Simulation summary

## substitutional F at the O site in amorphous InGaZnO₄ quenched at 270 K/ps, at an O site originally bonded to Ga at 1.88 Å, In at 2.18 Å, Ga at 2.22 Å, In at 2.30 Å
HSE results
remark: a learned potential made the glass; not checked against measurements; one site in one model; may include the glass's own relaxation; includes a lasting rearrangement of the glass
(+1/-1) level's depth below the conduction band minimum: -0.03 eV

## interstitial H in amorphous In-Sn-Zn oxide (In:Sn:Zn = 1:1:1), 150-atom sample no. 4
r²SCAN results
remark: a learned potential made the glass; not checked against measurements; the RPA puts such levels lower in energy
depth of the (+1/-1) level below the conduction band edge with each charge state at its most stable site and only the hydride counted at -1: -1.44 eV

## hydrogen interstitial (H_i) in amorphous In-Sn oxide with In:Sn = 5:1, 155-atom sample no. 4
DD-PBE0 results
remark: a learned potential made the glass; not checked against measurements
depth of the (+1/-1) level below the conduction band edge with each charge state at its most stable site and only the hydride counted at -1: -1.06 eV
+1/-1 transition level depth below the conduction band edge, from the global-minimum site of each charge state: -0.63 eV

## hydrogen interstitial (H_i) in amorphous In-Hf oxide with In:Hf = 5:1, mean over samples
HISS results
remark: a learned potential made the glass; not checked against measurements
depth of the (+1/-1) level below the conduction band edge with each charge state at its most stable site and only the hydride counted at -1: -0.62 eV

## molybdenite (MoS₂) [P6₃/mmc, No. 194], B_Mo center
HSE results
remark: not checked against measurements
(-1/-2) level's depth below the conduction band minimum: 0.30 eV

## O_i defect in amorphous In-Ga-Zn oxide, cation ratio In:Ga:Zn = 1:1:4, at a site where it rests at charge 0 as a peroxide ion, with O bonded to Zn at 2.00 Å, In at 2.20 Å, and O bonded to Zn at 1.97 Å, Zn at 1.99 Å
HISS results
remark: a learned potential made the glass; not checked against measurements, and a related check on crystals missed; a single hole may be bound too weakly; one site in one model; includes a lasting rearrangement of the glass; a lower form of another sort isn't counted
(0/-1) level's depth below the conduction band minimum: 0.95 eV
(-1/-2) level's depth below the conduction band minimum: 1.78 eV
(0/-1) level relative to the valence band maximum: 2.35 eV
(-1/-2) level relative to the valence band maximum: 1.52 eV

## hydrogen interstitial in a-SnO₂, mean over samples
HSE06 (relaxed in HSE06) results
remark: a learned potential made the glass; not checked against measurements; the RPA puts such levels lower in energy
depth of the (+1/-1) level below the conduction band edge with each charge state at its most stable site and only the hydride counted at -1: -1.23 eV

## free-standing hexagonal BN monolayer with one B atom replaced by Hf
HSE results
remark: depends on the cell's size; the electrons may not be bound; the conduction band edge is a weakly bound state; such values missed their lab check
(0/-1) level's depth below the conduction band minimum: -0.03 eV

## N-doped amorphous In-Ga-O (one N_O, In:Ga = 1:5), at an O site originally bonded to Ga at 1.84 Å, Ga at 1.91 Å, Ga at 1.95 Å
HISS results
remark: a learned potential made the glass; not checked against measurements, and a related check on crystals missed; a single hole may be bound too weakly; one site in one model
(+1/0) level's depth below the conduction band minimum: 1.67 eV
(0/-1) level's depth below the conduction band minimum: 1.53 eV
(+1/0) level relative to the valence band maximum: 2.43 eV
(0/-1) level relative to the valence band maximum: 2.57 eV

## ordered Sc₀.₁₂₅Al₀.₈₇₅N [Cm, No. 8], Fe_Al center, an ordered alloy, on the 2a site with 4 N neighbours at a mean 1.91 Å
HSE results
remark: less sure for a partly filled d or f shell; a charge may not be stable; the host's gap may be too narrow; this method missed its lab check
(-1/-2) level's depth below the conduction band minimum: 0.05 eV

## Cl-doped amorphous In-Ga-O (one Cl_O, In:Ga = 2:1), at an O site originally bonded to Ga at 1.87 Å, Ga at 1.89 Å, In at 2.41 Å, In at 2.47 Å
r²SCAN results
remark: a learned potential made the glass; not checked against measurements; one site in one model; one of its charges may have a lower form; includes a lasting rearrangement of the glass; in a larger cell the conduction band may take its electrons
(+1/-1) level's depth below the conduction band minimum: -0.95 eV

## nitrogen substituting for oxygen in amorphous indium gallium zinc oxide (In:Ga:Zn = 5:1:3), at an O site originally bonded to Zn at 1.91 Å, Zn at 1.99 Å, In at 2.25 Å
r²SCAN results
remark: a learned potential made the glass; not checked against measurements, and a related check on crystals missed; the RPA puts such levels lower in energy; one site in one model
(+1/-1) level's depth below the conduction band minimum: 0.21 eV

## V_O in a-Ga-Zn-O (Ga:Zn = 5:1), 174-atom sample no. 4
r²SCAN results
remark: a learned potential made the glass; not checked against measurements; the RPA puts such levels lower in energy
+2/0 transition level depth below the conduction band edge, from the global-minimum site of each charge state: 0.34 eV